Calculated properties

Within PET-OMAD-S (machine-learned potential), cubic NaI (space group Fm-3m, no. 225) is found to have a shear modulus (Hill average) of 8.70 GPa, a Young's modulus (Hill average) of 21.97 GPa, an elastic constant C11 of 33.78 GPa, an elastic constant C12 of 6.21 GPa, an elastic constant C44 of 6.34 GPa and a Poisson's ratio (Hill average) of 0.262. Experimentally, NaI (Fm-3m) has a shear modulus of 8.4 GPa, a Young's modulus of 22 GPa, a C11 of 29.31 GPa (single crystal, 293 K, ultrasonic), a C12 of 9.15 GPa (NaCl type, single crystal, 298 K, adiabatic), a C44 of 7.33 GPa (single crystal, 300 K) and a Poisson's ratio of 0.27 (cubic, polycrystal, 293 K). tetragonal TiSiN (space group I-4m2, no. 119) was studied in PW91, where its density of states within about 0.2 eV of the Fermi level equals 0.741 states/eV per atom. Within PET-OMAD-S (machine-learned potential), zinc-blende CdTe (space group F-43m, no. 216) is found to have a shear modulus (Hill average) of 13.66 GPa, a Young's modulus (Hill average) of 36.88 GPa, an elastic constant C11 of 51.67 GPa, an elastic constant C12 of 35.43 GPa, an elastic constant C44 of 19.36 GPa and a Poisson's ratio (Hill average) of 0.349. In experiments on it, the shear modulus is 14.2 GPa, the Young's modulus is 37 GPa (zincblende), the C11 is 53.3 GPa (zinc blende), the C12 is 36.81 GPa (zincblende, 298 K), the C44 is 20.18 GPa (zinc blende, 298 K) and the Poisson's ratio is 0.4. Within GGA-PBEsol, tetragonal ZrHfN2 (space group P4/mmm, no. 123) is found to have a bulk modulus of 280 GPa.